Simulation summary

## beta-CdP2, manganese interstitial
r2SCAN results
relaxation volume of one Mn interstitial: 30.0 Å3
net cell magnetic moment change ΔM for one added Mn atom: 3 Bohr magnetons

## Gd3Ga5O12 in Ia-3d, interstitial Mn
r2SCAN results
relaxation volume of one Mn interstitial: 22.0 Å3
net cell magnetic moment change ΔM for one added Mn atom: 3 Bohr magnetons